Calculated properties

r²SCAN+rVV10//rev-vdW-DF2 predicts that bond scission in adsorbed C2H6 to give 2 CH3* on Ir(100) (remark: the same calculation in rev-vdW-DF2 missed its lab check; only an estimate, as no saddle converged) has an E_TS − E_IS, with the adsorbed reactant as initial state of 1.39 eV and a transition-state level on the energy profile, with the gas-phase reactant as zero of 0.99 eV. RPBE//rev-vdW-DF2 gives the reaction AlH(Me-amd)* → Al(Me-amd)* + H* on Al-terminated Ni2Al3(10-11) (Me-amd: N,N'-dimethylacetamidinate) an E_TS − E_IS, with the adsorbed reactant as initial state of 1.24 eV. optB88-vdW//rev-vdW-DF2 gives the reaction Rh(MeCp)(chd)* → Rh(cyclo[C(CH2)CHCHCHCH])(chd)* + H* on Rh(211) (chd: 1,3-cyclohexadiene) (remark: the same calculation in rev-vdW-DF2 missed its lab check; an adsorbate's ring lies on the surface, and has nearly left its metal) an E_TS − E_IS, with the adsorbed reactant as initial state of 0.55 eV. optB88-vdW//rev-vdW-DF2 gives Si2H6* dissociation to 2 SiH3* on the Si termination of TaSi2(10-12), precovered with 15.7 F per nm² (1.53 nm² cell) (remark: the same calculation in rev-vdW-DF2 missed its lab check on clean surfaces' barriers; the surface itself rearranges; the layer rearranges into a lower form than its reference; it may split as it lands; the layer has a lower arrangement that the search missed; the barrier may be too high, as the path starts above the reactants' lowest state; counts from the reactant's rearranged layer; the top may be too high, as its layer is in a higher form than the reactant's; the search may have missed a lower arrangement of the layer; may include a further rebuilding of the surface; a lower path, on which other bonds change too, may exist) an E_TS − E_IS, with the adsorbed reactant as initial state of 1.75 eV. RPBE//rev-vdW-DF2 predicts that the reaction CHCHNH* → CHCHN* + H* on Co/Si-terminated CoSi2(110) has an E_TS − E_IS, with the adsorbed reactant as initial state of 1.43 eV. optB88-vdW//rev-vdW-DF2 gives the reaction CH2C(CH)CH2* → CH2CCH* + CH2* on Hf/N-terminated HfN(100) (remark: the same calculation in rev-vdW-DF2 missed its lab check) an E_TS − E_IS, with the adsorbed reactant as initial state of 1.65 eV. RPBE//rev-vdW-DF2 gives the reaction MoHCp(CO)3* → MoH(CO)3* + (Cp)* on Mo(110) precovered with 1.7 (Cp) per nm² (1.75 nm² cell) (remark: an adsorbed state may be short-lived; it may split as it lands; only an estimate, as no saddle converged) an E_TS − E_IS, with the adsorbed reactant as initial state of 3.44 eV. r²SCAN+rVV10//rev-vdW-DF2 gives the reaction Cu(hfac)2* → Cu(CF3C(O)CC(CF3)O)(hfac)* + H* on Al-terminated θ-CuAl2(001) precovered with 10.9 H per nm² (1.83 nm² cell, hfac: hexafluoroacetylacetonate) (remark: the same calculation in rev-vdW-DF2 missed its lab check on clean surfaces' barriers; the surface itself rearranges; the layer rearranges into a higher form than its reference, and a lower one may exist; it may split as it lands; the barrier may be too high, as the path starts above the reactants' lowest state; a lower path, on which other bonds change too, may exist; further bonds break past the saddle) an E_TS − E_IS, with the adsorbed reactant as initial state of 4.08 eV. RPBE//rev-vdW-DF2 predicts that CH3OH* → CH3* + OH* on C2H5-precovered Ru(10-15) (5.9 C2H5/nm²) (1.35 nm² cell) (remark: the layer has a lower arrangement that the search missed; the search may have missed a lower arrangement of the layer; the reactant is unbound in this method, so this means little) has an E_TS − E_IS, with the adsorbed reactant as initial state of 1.85 eV. RPBE//rev-vdW-DF2 gives the reaction AlH(N(CH3)2)2* → Al(N(CH3)2)2* + H* on Al-terminated D023-ZrAl3(110) an E_TS − E_IS, with the adsorbed reactant as initial state of 0.35 eV and a transition-state level on the energy profile, with the gas-phase reactant as zero of -1.42 eV. optB88-vdW//rev-vdW-DF2 predicts that the reaction Si2H6* → 2 SiH3* on Ni-terminated δ-Ni2Si(100) (axes b < a < c) precovered with 2.9 CH2CHCH2 per nm² (1.05 nm² cell) (remark: the same calculation in rev-vdW-DF2 missed its lab check on clean surfaces' barriers; the layer rearranges into a higher form than its reference, and a lower one may exist; it may split as it lands; only an estimate, as no saddle converged) has an E_TS − E_IS, with the adsorbed reactant as initial state of 0.78 eV. RPBE//rev-vdW-DF2 predicts that the reaction TaCp2N* → TaCpN* + (Cp)* on N-terminated ε-TaN(10-11) (remark: an adsorbate's ring lies on the surface, and has nearly left its metal) has an E_TS − E_IS, with the adsorbed reactant as initial state of 0.17 eV. RPBE//rev-vdW-DF2 gives SiHCl3(ads) → SiHCl2(ads) + Cl(ads) on Si-terminated Mo3Si(110) at an Cl precoverage of 8.9 nm⁻² (1.35 nm² cell) (remark: the saddle has no imaginary mode on a rigid slab; the surface itself rearranges; the layer rearranges into a higher form than its reference, and a lower one may exist; DFT didn't follow the whole path; the saddle is mainly another motion than the bond's breaking; the reactant is unbound in this method, so this means little) an E_TS − E_IS, with the adsorbed reactant as initial state of 4.89 eV. optB88-vdW//rev-vdW-DF2 predicts that the reaction Si2H6* → SiH3SiH2* + H* on Si-terminated IrSi(011) (axes b < a < c) precovered with 7.6 Si per nm² (1.57 nm² cell) (remark: the same calculation in rev-vdW-DF2 missed its lab check on clean surfaces' barriers) has an E_TS − E_IS, with the adsorbed reactant as initial state of 0.21 eV, an E_a of the reverse step, with the products adsorbed apart as the reference of 1.24 eV and a transition-state level on the energy profile, with the gas-phase reactant as zero of -0.30 eV. rev-vdW-DF2 predicts that Hf(CH3NCH2)* → Hf* + CH3NCH2* on the Si-terminated HfSi(210) surface (b < c < a setting) (remark: this method missed its lab check; the saddle has no imaginary mode on a rigid slab) has an E_TS − E_IS, with the adsorbed reactant as initial state of 1.27 eV. RPBE//rev-vdW-DF2 predicts that the reaction CH3N* → CH3* + N* on Al/Cu-terminated η2-CuAl(001) (axes b < c < a) has an E_TS − E_IS, with the adsorbed reactant as initial state of 1.96 eV. RPBE//rev-vdW-DF2 predicts that the reaction CN* → C* + N* on Al/Co-terminated CoAl(110) precovered with 4.4 N per nm² (0.91 nm² cell) (remark: the surface itself rearranges) has an E_TS − E_IS, with the adsorbed reactant as initial state of 2.06 eV and a ΔE_a,app (covered − clean), with gas-phase reference states of 0.31 eV. rev-vdW-DF2 predicts that the reaction Ni(dmap)2* → Ni(CH3N(CH3)CHCH(CH3)O)(dmap)* + H* on Ni/Si-terminated NiSi(111) precovered with 5.2 Cl per nm² (1.54 nm² cell, dmap: 1-dimethylamino-2-propoxide) (remark: this method missed its lab check on clean surfaces' barriers; the layer rearranges into a higher form than its reference, and a lower one may exist; the search may have missed a lower arrangement of the layer) has an E_TS − E_IS, with the adsorbed reactant as initial state of 1.16 eV and a transition-state level on the energy profile, with the gas-phase reactant as zero of -1.55 eV. r²SCAN+rVV10//rev-vdW-DF2 predicts that the reaction Al(C2H5)2(EtCp)* → Al(C2H5)(EtCp)* + C2H5* on Al-terminated NiAl(100) (remark: the same calculation in rev-vdW-DF2 missed its lab check; an adsorbate's ring lies on the surface, and has nearly left its metal) has an E_TS − E_IS, with the adsorbed reactant as initial state of 0.58 eV. r²SCAN+rVV10//rev-vdW-DF2 predicts that the reaction CH3C(CH2)OH* → CH3C(CH)OH* + H* on Al/Ru-terminated RuAl(110) (remark: the same calculation in rev-vdW-DF2 missed its lab check; the slab's lower magnetic state isn't used) has an E_TS − E_IS, with the adsorbed reactant as initial state of 0.14 eV and a transition-state level on the energy profile, with the gas-phase reactant as zero of -1.44 eV. RPBE//rev-vdW-DF2 gives the reaction SiBr2CH3* → SiBrCH3* + Br* on Si-terminated Mo5Si3(110) (remark: the saddle is mainly another motion than the bond's breaking) an E_TS − E_IS, with the adsorbed reactant as initial state of 0.11 eV. RPBE//rev-vdW-DF2 predicts that dissociation of adsorbed Si2H6 into SiH3SiH2* and H* on Si-terminated MoSi2(112) (tetragonal phase) bearing 4.0 PF3 per nm² (1.24 nm² cell) (remark: the surface itself rearranges; the layer rearranges into a lower form than its reference; an adsorbed state may be short-lived; the layer has a lower arrangement that the search missed; counts from the reactant's rearranged layer; the top may be too high, as its layer is in a higher form than the reactant's; the search may have missed a lower arrangement of the layer; the reactant is unbound in this method, so this means little) has an E_TS − E_IS, with the adsorbed reactant as initial state of 0.66 eV. optB88-vdW//rev-vdW-DF2 gives the reaction [CH3][N]1[SiH]2[N]([CH3])[C]12[CH3]* → cyclo[C(CH3)(NCH3)N(CH3)SiH]* on Ni(111) (remark: the same calculation in rev-vdW-DF2 missed its lab check; it probably has a faster way to split; only an estimate, as no saddle converged; the top lies below the separated reactants or products) an E_TS − E_IS, with the adsorbed reactant as initial state of 0.80 eV and a transition-state level on the energy profile, with the gas-phase reactant as zero of -2.75 eV. r²SCAN+rVV10//rev-vdW-DF2 predicts that the elementary step Si3H8* → SiH3SiH2* + SiH3* on CoSi(100) (Co/Si termination) precovered with 3.4 CH2CHCH2 per nm² (1.17 nm² cell) (remark: the same calculation in rev-vdW-DF2 missed its lab check on clean surfaces' barriers; the layer rearranges into a higher form than its reference, and a lower one may exist; it may split as it lands; the barrier may be far too high, as the path may not begin at the reactant's lowest pose; a lower path, on which other bonds change too, may exist; the slab's lower magnetic state isn't used) has an E_TS − E_IS, with the adsorbed reactant as initial state of 2.51 eV.